With DFT-PBEsol, we obtain for a single Mo adatom on Ru(0001) with Cr in a quarter of its top layer (remark: the added element's arrangement is assumed) an adatom–Ru bond length (shortest) at the most stable site of 2.33 Å, a Δz from the clean surface's topmost atom, at the most stable binding site of 1.73 Å, a net atomic charge from Bader analysis at the most stable site of 0.43 e and an absolute value of the Hirshfeld-projected spin moment on the adatom, most stable site of 0.02 μB.